First-principles data

Crystal & System & Functional & Calculated smallest direct gap [eV] \\
\hline
InSe & sheet & HSE06@PBE & 2.468 \\